First-principles data

When BaSrNiWO6 (#216) is calculated with r2SCAN+U+rVV10, the density is 7.40 g/cm³ and the energy above competing phases is 11 meV/atom.

When RbCd(NO2)3 (#146) is calculated with r2SCAN+rVV10, the density is 3.72 g/cm³, the energy above competing phases is 100 meV/atom and the cohesive energy is 3.80 eV/atom.